## RaTeI (P4bm)
r2SCAN+rVV10 results
computed Kane energy parameter of the lowest vertical band-to-band transition: 0.12 eV

## Li2Sr2MoN4 (P-1), gap: HSE06, wavelength: 589, thickness: 500
DFT-PBEsol results
computed Kane energy parameter of the lowest vertical band-to-band transition: 0.07 eV

## Mg2SBr2 (P-3m1)
r2SCAN+rVV10 results
computed Kane energy parameter of the lowest vertical band-to-band transition: 10.20 eV

## RbBrCl4 (C2/m)
r2SCAN+rVV10 results
computed Kane energy parameter of the lowest vertical band-to-band transition: 0.00 eV

## AsPS3 (R3m)
r2SCAN+rVV10 results
computed Kane energy parameter of the lowest vertical band-to-band transition: 1.65 eV

## Na5MgSnSb (R3m)
r2SCAN+rVV10 results
computed Kane energy parameter of the lowest vertical band-to-band transition: 7.65 eV
computed blueshift of the optical absorption onset from the electronic band gap: 0.49 eV

## Sr2Sb2O2Se3 (C2/m)
r2SCAN+rVV10 results
computed Kane energy parameter of the lowest vertical band-to-band transition: 1.63 eV

## BaMgSbH (P4/nmm)
DFT-r2SCAN results
computed Kane energy parameter of the lowest vertical band-to-band transition: 0.00 eV
computed blueshift of the optical absorption onset from the electronic band gap: 0.46 eV

## Rb2O2 (Immm)
r2SCAN+rVV10 results
computed Kane energy parameter of the lowest vertical band-to-band transition: 0.07 eV

## Li2TiS3 (C2/m)
r2SCAN+rVV10 results
computed Kane energy parameter of the lowest vertical band-to-band transition: 0.00 eV
computed blueshift of the optical absorption onset from the electronic band gap: 0.37 eV

## beta-Si3N4
r2SCAN+rVV10 results
computed Kane energy parameter of the lowest vertical band-to-band transition: 0.11 eV

## Bi(NH2)S (Immm)
DFT-r2SCAN results
computed Kane energy parameter of the lowest vertical band-to-band transition: 6.21 eV
computed blueshift of the optical absorption onset from the electronic band gap: 0.00 eV

## Sn2SbSF5 (Pm)
DFT-r2SCAN results
computed Kane energy parameter of the lowest vertical band-to-band transition: 0.76 eV

## NaNbMoO6 (R3)
DFT-r2SCAN results
computed Kane energy parameter of the lowest vertical band-to-band transition: 0.02 eV

## Ba2UO2Cl2F4 (C2/m)
DFT-r2SCAN results
computed Kane energy parameter of the lowest vertical band-to-band transition: 0.00 eV

## Li3AuS2 (Ibam), gap: HSE06, wavelength: 589, thickness: 500
r2SCAN+rVV10 results
computed Kane energy parameter of the lowest vertical band-to-band transition: 0.28 eV

## Zn2GeSe2S2 (Fmm2)
DFT-r2SCAN results
computed Kane energy parameter of the lowest vertical band-to-band transition: 5.84 eV

## In2ZrBr6 (I4/m)
r2SCAN+rVV10 results
computed Kane energy parameter of the lowest vertical band-to-band transition: 0.17 eV

## LiAlSn2Sb4 (I-4)
r2SCAN+rVV10 results
computed Kane energy parameter of the lowest vertical band-to-band transition: 3.81 eV

## LiCuZrS3 (Cmc21), gap: HSE06, wavelength: 589, thickness: 500
r2SCAN+rVV10 results
computed Kane energy parameter of the lowest vertical band-to-band transition: 0.30 eV

## BaCdAsH (P3m1)
DFT-r2SCAN results
computed Kane energy parameter of the lowest vertical band-to-band transition: 9.04 eV
computed blueshift of the optical absorption onset from the electronic band gap: 0.02 eV

## GeS2 (Ibam)
r2SCAN+rVV10 results
computed Kane energy parameter of the lowest vertical band-to-band transition: 0.01 eV

## K2ICl3 (R-3m), gap: HSE06, wavelength: 589, thickness: 500
DFT-PBE results
computed Kane energy parameter of the lowest vertical band-to-band transition: 0.00 eV

## Sr3SnTe4 (Fmm2)
r2SCAN+rVV10 results
computed Kane energy parameter of the lowest vertical band-to-band transition: 3.15 eV